First-principles data

formula & space group & case & method & remark & result \\
\hline
ordered Sn$_{0.25}$Si$_{0.75}$ & P$\bar{6}$m2 & under uniaxial strain of +0.5% in the [0001] direction & PBEsol & - & DOS within ~0.2 eV of E$_F$ 0.122 states/eV per atom; E$_{strain}$ 0.282 meV per atom; axial stress under uniaxial loading (tensile positive) 0.756 GPa \\
ZnCuYLa & P4mm & cell parameters taken from LaYAuZn & N12 & - & DOS within ~0.2 eV of E$_F$ 1.018 states/eV per atom; mean magnitude of the group velocity on the Fermi surface 2.798 10⁵ m/s \\
W$_3$TiCN$_3$ & Pmm2 & - & r2SCAN-L & - & DOS within ~0.2 eV of E$_F$ 0.294 states/eV per atom \\
Mn2SiMoC4 & P3m1 & - & HSE06 & - & DOS within ~0.2 eV of E$_F$ 0.200 states/eV per atom; spin polarization P close to the Fermi level 32.62 %; largest on-site spin moment 3.395 Bohr magnetons \\
NaO2F2 & C2/m & - & LDA & - & DOS within ~0.2 eV of E$_F$ 0.369 states/eV per atom \\
RuO2 & P42/mnm & +5.4% shear strain between [110] and [001] & r²SCAN & doubtful: the average over energy may be far from the value at the Fermi level itself, and can even change the other way & DOS within ~0.2 eV of E$_F$ 0.513 states/eV per atom \\
PbSiGe$_6$ & I$\bar{4}$ & under biaxial strain of +3% in the (001) plane, other dimensions fixed & r²SCAN & - & DOS within ~0.2 eV of E$_F$ 0.024 states/eV per atom; E$_{strain}$ 19.19 meV per atom; average in-plane normal stress (+ tensile, − compressive) 3.907 GPa \\
Sc2AlGa & Fm-3m & - & MS2 & - & DOS within ~0.2 eV of E$_F$ 0.390 states/eV per atom; mean magnitude of the group velocity on the Fermi surface 3.361 10⁵ m/s \\
Co4ZrTaSi4 & Cmmm & - & r²SCAN & - & DOS within ~0.2 eV of E$_F$ 0.405 states/eV per atom \\
Ta$_2$Hf$_2$CN$_2$ & Imm2 & - & r2SCAN+SOC & - & DOS within ~0.2 eV of E$_F$ 0.326 states/eV per atom \\
SnGe$_4$C & I$\bar{4}$m2 & - & LDA & - & DOS within ~0.2 eV of E$_F$ 0.159 states/eV per atom \\
FeB-type TiB & - & - & PBEsol & - & DOS within ~0.2 eV of E$_F$ 0.498 states/eV per atom \\
Al$_2$Hg & Fm$\bar{3}$m & - & LDA & - & DOS within ~0.2 eV of E$_F$ 0.262 states/eV per atom; mean magnitude of the group velocity on the Fermi surface 10.38 10⁵ m/s \\
Ni2CuAl & I4/mmm & -0.5% biaxial strain in the (001) plane & HSE06 & - & DOS within ~0.2 eV of E$_F$ 0.212 states/eV per atom; mean magnitude of the group velocity on the Fermi surface 10.23 10⁵ m/s; E$_{strain}$ 0.218 meV per atom; average in-plane normal stress (+ tensile, − compressive) -0.706 GPa \\
AlPd$_2$La & R$\bar{3}$m & - & PBEsol & - & DOS within ~0.2 eV of E$_F$ 0.544 states/eV per atom; mean magnitude of the group velocity on the Fermi surface 5.263 10⁵ m/s \\
SrGaB2O6 & R-3 & +1% biaxial strain in the (0001) plane, other dimensions held & PBEsol & - & DOS within ~0.2 eV of E$_F$ 0.727 states/eV per atom; E$_{strain}$ 2.199 meV per atom; average in-plane normal stress (+ tensile, − compressive) 2.905 GPa \\
GaNi$_4$Sc & F$\bar{4}$3m & - & WC & - & DOS within ~0.2 eV of E$_F$ 0.725 states/eV per atom \\
Al$_4$Ni$_3$Ag & Cmmm & - & PBEsol & - & DOS within ~0.2 eV of E$_F$ 0.328 states/eV per atom; arithmetic mean of the Voigt and Reuss shear moduli 58.56 GPa; E$_{VRH}$ 156.0 GPa; Poisson's ratio ν$_H$ in the Hill approximation 0.332; aggregate compressional wave velocity V$_P$ 6.038 km/s; shear sound speed (polycrystalline) 3.026 km/s \\
Ba$_2$Zn$_2$SiAl & P$\bar{6}$m2 & - & PBEsol+D3 & - & DOS within ~0.2 eV of E$_F$ 0.599 states/eV per atom \\
Ti4C2SbP & P-6m2 & - & SCAN & - & DOS within ~0.2 eV of E$_F$ 0.474 states/eV per atom \\
Mo2Ru4RhAl & R-3m & - & r²SCAN & - & DOS within ~0.2 eV of E$_F$ 0.500 states/eV per atom \\
Cu$_5$Ag & P4/mmm & - & r2SCAN+SOC & - & DOS within ~0.2 eV of E$_F$ 0.285 states/eV per atom \\
CuIrLa$_2$C & P4/mmm & - & N12 & - & DOS within ~0.2 eV of E$_F$ 0.505 states/eV per atom \\
CuY$_2$Lu & P4/mmm & - & PBEsol+SOC & - & DOS within ~0.2 eV of E$_F$ 1.477 states/eV per atom; mean magnitude of the group velocity on the Fermi surface 2.343 10⁵ m/s \\